Calculations on Cu2ThN2 (P-3) (at 6 GPa) with PBEsol yield an atomic volume of 13 Å^3/atom. With PBE+D3, we obtain for SrAl3Ga (Cmme) an atomic volume of 22 Å^3/atom.